Calculated properties

Ba₂RuSnO₆ (space group No. 225) was studied in WC, where its D(E) averaged from about 0.2 eV below to about 0.2 eV above E<sub>F</sub> equals 0.451 states/eV per atom, its spin polarization ratio near the Fermi energy equals -90.32 % and its largest local spin magnetic moment μ<sub>spin</sub> equals 1.403 μ_B.
Hf<sub>4</sub>ZrCN<sub>4</sub> (space group R3m) (+1% biaxial strain in the (0001) plane) was studied in DFT (LDA), where its D(E) averaged from about 0.2 eV below to about 0.2 eV above E<sub>F</sub> equals 0.306 states/eV per atom.
Au<sub>3</sub>Cu<sub>3</sub>Sn<sub>2</sub> (space group Amm2) (-4.5% uniaxial strain along [010]) was studied in DFT-PBE, where its D(E) averaged from about 0.2 eV below to about 0.2 eV above E<sub>F</sub> equals 0.261 states/eV per atom.
Within DFT (LDA), TaVC2 (space group P63mc) is found to have a D(E) averaged from about 0.2 eV below to about 0.2 eV above E<sub>F</sub> of 0.584 states/eV per atom.
PtAl (space group Pm-3m) (on the lattice of NiAl) was studied in optB88-vdW, where its D(E) averaged from about 0.2 eV below to about 0.2 eV above E<sub>F</sub> equals 0.291 states/eV per atom and its Fermi velocity averaged over the Fermi surface equals 10.73 10⁵ m/s.
Ba2TiMoO6 (space group Fm-3m) (on the lattice of Pb2TiMoO6) was studied in DFT-PBE, where its D(E) averaged from about 0.2 eV below to about 0.2 eV above E<sub>F</sub> equals 0.335 states/eV per atom.
Within DFT-PBE, ordered CoNiGe<sub>0.5</sub>Si<sub>1.5</sub> (space group Pm) (-3% biaxial strain in the (001) plane) is found to have a D(E) averaged from about 0.2 eV below to about 0.2 eV above E<sub>F</sub> of 0.386 states/eV per atom, a total energy per atom referenced to zero strain of 21.74 meV/atom and a mean in-plane stress σ<sub>∥</sub> (positive = tensile) of -9.569 GPa.
PbSiCSn (space group Pmm2) (on the lattice of GeSiCSn) was studied in rSCAN, where its D(E) averaged from about 0.2 eV below to about 0.2 eV above E<sub>F</sub> equals 0.230 states/eV per atom and its Fermi velocity averaged over the Fermi surface equals 9.291 10⁵ m/s.
Within DFT-r2SCAN, Ge<sub>2</sub>SbGaTe<sub>5</sub> (space group P3m1) is found to have a D(E) averaged from about 0.2 eV below to about 0.2 eV above E<sub>F</sub> of 0.226 states/eV per atom.
ordered Zr<sub>0.5</sub>Hf<sub>0.5</sub>GeSi (space group C2) (-2.25% uniaxial strain along [001], other dimensions held) was studied in DFT-PBEsol, where its D(E) averaged from about 0.2 eV below to about 0.2 eV above E<sub>F</sub> equals 0.304 states/eV per atom, its total energy per atom referenced to zero strain equals 9.320 meV/atom and its uniaxial tensile stress (negative in compression) equals -7.931 GPa.
molybdenum monophosphide (space group P-6m2) (+2.25% shear strain between [1-100] and [11-20]) was studied in DFT-PBE, where its D(E) averaged from about 0.2 eV below to about 0.2 eV above E<sub>F</sub> equals 0.414 states/eV per atom, its Fermi velocity averaged over the Fermi surface equals 5.919 10⁵ m/s, its total energy per atom referenced to zero strain equals 2.493 meV/atom and its shear stress component equals 2.423 GPa.
rhombohedral TiBiFe₂O₆ (space group R3, No. 146) (at p = 9 GPa) was studied in SCAN, where its D(E) averaged from about 0.2 eV below to about 0.2 eV above E<sub>F</sub> equals 0.728 states/eV per atom, its spin polarization ratio near the Fermi energy equals -24.05 % and its largest local spin magnetic moment μ<sub>spin</sub> equals 3.836 μ_B.
LiCuF<sub>2</sub> (space group P4/mmm) was studied in PBE+D3(BJ) (remark: doubtful), where its D(E) averaged from about 0.2 eV below to about 0.2 eV above E<sub>F</sub> equals 0.187 states/eV per atom.
ordered NiGe<sub>0.25</sub>Si<sub>0.75</sub> (space group Pm) (+2.4% biaxial strain in the (010) plane) was studied in DFT (LDA), where its D(E) averaged from about 0.2 eV below to about 0.2 eV above E<sub>F</sub> equals 0.326 states/eV per atom.
cubic perovskite lanthanum titanium trioxide (-2.4% biaxial strain in the (001) plane) was studied in WC, where its D(E) averaged from about 0.2 eV below to about 0.2 eV above E<sub>F</sub> equals 0.370 states/eV per atom and its mean in-plane stress σ<sub>∥</sub> (positive = tensile) equals -10.59 GPa.
Within r2SCAN+SOC, ordered Cd<sub>0.5</sub>Hg<sub>0.5</sub>O (space group P4/mmm) (+2.25% uniaxial strain along [100]) is found to have a D(E) averaged from about 0.2 eV below to about 0.2 eV above E<sub>F</sub> of 0.138 states/eV per atom.